Simulation summary

AM05 run on In6AlGaAs4Sb4 (Pm) (remark: doubtful: it includes the strain energy of another functional's geometry) finished: alloy formation enthalpy from the R3m parent compounds In3GaAs2Sb2 and In3AlAs2Sb2 = 0.426 meV per atom